Simulation summary

When BCl3 adsorbed on bare β-Si3N4(10-10) (coverage 0.76 per nm², intact) is calculated with r2SCAN+rVV10 (remark: at best metastable, as a reacted form is lower in r2SCAN+rVV10; a bond of the surface opens), the shortest adsorbate–surface Cl–Si distance is 2.20 Å, the shortest adsorbate–surface B–N distance is 1.55 Å and the largest Δr(B–Cl) upon adsorption is 0.294 Å.